Mg4Ag4Ga3 (C2/m) by r²SCAN -> E_form -0.1 eV per atom
triclinic PdSe6Br2 (P-1, no. 2) by r2SCAN+rVV10 -> effective hole mass 13° away from the [110] direction 0.87 m₀, effective hole mass 4° away from the [1−11] direction 1.1 m₀, effective hole mass 27° away from the [10−1] direction 4.0 m₀
K2SrI2Br2 (C2/m) by r2SCAN+rVV10 -> m_e* 0.65 m₀
Bi2NiF8 (C2/m) by r2SCAN+U+rVV10 shifted to the HSE06 gap -> direct-transition absorption onset at α = 1 × 10⁴ cm⁻¹ 5.63 eV, computed offset of the absorption onset above the band gap 0.16 eV, direct-transition absorption onset at α = 10 × 10⁴ cm⁻¹ 6.72 eV, direct-transition absorption coefficient α(589 nm) 0.00 per μm, maximum theoretical PV efficiency for a 0.5-micrometer-thick absorber (direct absorption only) 0.0 %
tetragonal ScPdSn4 (I4/mcm, no. 140) by r²SCAN -> imaginary part of the interband dielectric function at 0.5 eV 55, imaginary part of the interband dielectric function at 0.75 eV 69, imaginary part of the interband dielectric function at 1 eV 48, imaginary part of the interband dielectric function at 1.25 eV 40, imaginary part of the interband dielectric function at 1.5 eV 37, imaginary part of the interband dielectric function at 2 eV 22
tetragonal Ra3Am2O7 (I4/mmm, no. 139) by r²SCAN -> distance between the nearest americium and oxygen atoms 2.19 angstrom, distance between the nearest radium and oxygen atoms 2.69 angstrom
monoclinic LiRa2AlS4 (P2_1/m, no. 11) by r2SCAN+rVV10 -> average QTAIM atomic volume of Li 3.7 Å^3, average QTAIM atomic volume of Ra 30.2 Å^3, average QTAIM atomic volume of Al 5.1 Å^3, average QTAIM atomic volume of S 34.6 Å^3
monoclinic Y2IrGe (P2_1/m, no. 11) by r²SCAN -> imaginary part of the interband dielectric function at 0.5 eV 54, imaginary part of the interband dielectric function at 0.75 eV 35, imaginary part of the interband dielectric function at 1 eV 36, imaginary part of the interband dielectric function at 1.25 eV 32, imaginary part of the interband dielectric function at 1.5 eV 23, imaginary part of the interband dielectric function at 2 eV 15
hexagonal Zr6MoBi2 (P-62m, no. 189) by r²SCAN -> bandgap calculated with spin–orbit coupling (SOC) 0.00 eV
TaNbRu2Sb2 (Pm) by r²SCAN -> VB1–VB2 splitting 0.00 eV
cubic FrCaH3 (Pm-3m, no. 221) by r²SCAN -> m_e* 0.42 m₀
Nb2PdGa3 (P63/mmc) by r²SCAN -> second-order elastic constant C11 282 GPa, second-order elastic constant C12 106 GPa, second-order elastic constant C13 117 GPa, second-order elastic constant C33 331 GPa, second-order elastic constant C44 88.6 GPa